Within r²SCAN, Ar at the Σ13 (510)[001] symmetric tilt grain boundary in bcc Mo (most stable site, one solute atom per 0.76 nm²) is found to have a shortest Ar-Mo distance from the solute of 2.41 Å, a Bader charge of the Ar solute of -0.27 e and a Voronoi volume of the Ar solute of 18.7 Å³.